Q: What does ωB97M-V/SMD//B3LYP-D4 give for SiH(GeH3)F–GeH3 + H2O (aqueous Si–Ge cleavage, SiGe cluster model) (in neat water with 3 additional explicit waters, associative route) (remark: this method missed its lab check)?
A: The ΔE_el(separated reactants → product complex) is -108.9 kJ/mol.